Computed values

HfSnO4 (Cmmm), -1.5% biaxial strain in the (100) plane by HSE06+BSE -> refractive index n at 589 nm with electron-hole interaction 2.066